formula, space group, system, functional, "migration barrier for interstitial Li along the easiest path, by HSE06 [eV]"
CaTi2O4, Cmcm, "ion: Li, by: interstitial, directions: 1", "HSE06 (on a learned potential's structures, which DFT didn't relax again where its forces were small, with any size correction from that potential's own relaxations, and in HSE06's lattice)", 2.07
Mg3WO6, Ia-3, "ion: Li, by: interstitial, directions: 1", "HSE06 (on a learned potential's structures, which DFT didn't relax again where its forces were small, with any size correction from that potential's own relaxations, and in HSE06's lattice)", 0.53
MgZn6O7, R3, "ion: Li, by: interstitial, directions: 1", "HSE06 (on a learned potential's structures, which DFT didn't relax again where its forces were small, with any size correction from that potential's own relaxations, and in HSE06's lattice)", 1.07
wurtzite-derived zinc silicon nitride, -, "ion: Li, by: interstitial, directions: 1", "a search for hops corrected in HSE06 (with a learned potential, which alone relaxed some or all structures)", 1.08
GdSiBO5, P21/c, "ion: Li, by: interstitial, directions: 1", "a search for hops corrected in HSE06 (with a learned potential, which alone relaxed some or all structures)", 2.78